Calculated properties

unsupported 6-cation-layer (100) slab cleaved from ferroelectric o-HfO2 (Pca21), polar axis c, 1×2 cell, bare, doped with 2 Dy for Hf and 1 O vacancy per 51 Å² cell, dopants in the outermost cation layer / r2SCAN+rVV10 (remark: this method missed its lab check; the doped film is only metastable; the doped film is only metastable with the dopants in the middle; includes a rearrangement of a face with the dopants in the middle) / Dy segregation energy relative to the film centre, negative when favourable -0.638 eV per Dy
a free-standing (101) film of 6 cation layers cut from anatase (I41/amd) TiO2, 2×1 cell, bare, doped with 2 Dy for Ti and 1 O vacancy per 39 Å² cell, dopants in the outermost cation layer / one-shot HSE06 on r2SCAN+rVV10 orbitals and geometries (remark: the same calculation in r2SCAN+rVV10 missed its lab check) / Dy segregation energy relative to the film centre, negative when favourable -0.347 eV per Dy